{"compound": "Bi₂SeTe₂", "system": "two-dimensional crystal", "method": "r²SCAN", "remark": "doubtful", "electron affinity χ [eV]": 4.72}
{"compound": "Sn₂SiGe", "space_group": "P2/c", "system": "2 + 2 superlattice", "method": "PBE", "volume per atom [Å^3/atom]": 29.1}